Calculated properties

- YCuS2 (space group Pnma): r²SCAN energy relative to the C2/m structure 1.54 meV/atom
- C6H4N2O (space group P21/c), at 0.5 GPa: r²SCAN+D4 (remark: doubtful) hole mass (harmonic mean over directions) 3.923 m_e
- Cu₇Ag intermetallic (space group #225), at the lattice parameters of Pd₇Ag: BEEF-vdW (remark: doubtful) shear modulus (Hill average) 23.12 GPa, Young's modulus (Hill average) 56.08 GPa, elastic constant C44 31.18 GPa, Poisson's ratio (Hill average) 0.213, longitudinal speed of sound in a polycrystal 2.979 km/s, transverse speed of sound in a polycrystal 1.800 km/s
- RuCo₂NiAl₄ intermetallic (space group #123), -2.4% (100) biaxial strain: GGA-PBEsol volume 11.6 Å³/atom
- Ca2IrRhZn4 (space group Amm2): vdW-DF3-opt2 density of states within about 0.2 eV of the Fermi level 0.417 states/eV per atom
- CeAu2In (space group Fm-3m): r²SCAN formation energy -0.74 eV/atom
- CoPtNiSi3 (space group Pmm2), +1% biaxial strain in the (100) plane: r²SCAN longest distance from Ni to its first shell of neighbours 2.520 Å, strain normal to the (100) plane -1.714 %
- CoPd₃ intermetallic (space group #194): r²SCAN+rVV10 magnetic moment 0.80 μB/atom [experimental value: CoPd3 (phase not stated): saturation moment per atom = 0.85 μB (extrapolated to 0 K and infinite field, magnetic induction)]
- RbIn3I4 (space group Cmmm): evGW@r²SCAN calculated smallest direct gap 3.220 eV
- Cs₂TaOBr₅ (space group #107), at the lattice parameters of Cs₂TaOCl₅: LDA hole mass (harmonic mean over directions) 0.684 m_e
- BaSrPd2Rh4In8 (space group P2/m): PET-OMat-S (machine-learned potential) bulk modulus 60 GPa
- Lu3AlO6 (space group Cmc21), +3.6% biaxial strain in the (100) plane: PET-OMAD-S (machine-learned potential) volume 13.0 Å³/atom